Computed values

[r2SCAN+rVV10 shifted to the HSE06 gap] monoclinic PbIn₂PaCl₈ (P2/m): zero-frequency electronic refractive index = 1.87, electronic part of the relative permittivity (ε_el) = 3.49, optical constant n at 589 nm = 1.91, long-wavelength refractive-index anisotropy = 0.113, birefringence Δn at 589 nm = 0.125, Abbe's number = 29
[r²SCAN] orthorhombic Y₃RuPt₂In₂Sn (Amm2): d ln μ/d ln V of the magnetic moment μ = 2.05, B = 109 GPa